DFT results

| Compound | Space group | System | Theory | Result |
|---|---|---|---|---|
| TaVO$_{4}$ | P$\bar{4}$m2, #115 | fixed LuTaO$_{4}$ cell | optB86b-vdW+U | magnetization M 0.33 μB per atom |
| Nb$_{2}$ZrHf$_{3}$N$_{6}$ | P3m1, #156 | (0001) biaxial strain, ε = -3% | DFT-PBE | calculated electronic band gap 0.00 eV |
| In3GaSe2S2 | P3m1 | -1% biaxial strain in the (0001) plane | r2SCAN+rVV10 | lowest zone-center optical phonon frequency (negative if imaginary) 18.47 cm^-1 |
| LiCo3O6 | C2/m | +2% biaxial strain in the (001) plane | DFT-PBEsol | distance from lithium to the furthest atom in its first coordination sphere 2.186 Å; strain perpendicular to the (001) plane -1.468 % |